- low-density amorphous InGaZnO4 (5.53 g/cm³), Zn atom (bonded to 5 O; 3.57 Å from the defect) at an O vacancy holding one H (charge -1; as H on metal; the missing O was bonded to 2 In and 1 Zn; nearest metals In at 2.0 Å, In at 2.1 Å, Zn at 2.7 Å, Zn at 3.5 Å and In at 3.6 Å): r²SCAN (remark: not checked against measurements; a learned potential made the glass; it may ionize in a larger cell; metals trap two of the electrons, and in HSE06 such forms are almost never as stable as charge +1; without the cell's charged background, about 0.2 eV higher per unit of positive charge; with the core hole its sign may differ) initial-state contribution to the Zn 1s binding energy shift from the average over Zn atoms in the defect-free film 0.11 eV, Zn 1s BE shift (initial state only, same atom, defective minus pristine) 0.10 eV